DFT results

thortveitite-type scandium disilicate by AM05 => theoretical widest gap near the Fermi level 4.367 eV, theoretical gap between filled and empty levels 4.367 eV
InLiSi₂O₆ pyroxene, Ga atom occupying a Si lattice site (Ga(Si)), 1-in-8 replacement by HSE06 => theoretical widest gap near the Fermi level 4.216 eV, theoretical gap between filled and empty levels 0.940 eV, net spin moment of the cell 1 μB, largest spin moment on one atom 0.676 μB
NbLaBa₂O₆ (C2/m, no. 12), Ni atom occupying a Nb lattice site (Ni(Nb)), 1-in-4 replacement by GW (G₀W₀@HSE06) => theoretical widest gap near the Fermi level 2.138 eV, theoretical gap between filled and empty levels 1.153 eV
wurtzite GaAs (P63mc) by HSE06 => theoretical widest gap near the Fermi level 1.368 eV, theoretical gap between filled and empty levels 1.368 eV; vs expt.: GaAs (phase not stated): band gap 1.43 eV (E0 gap)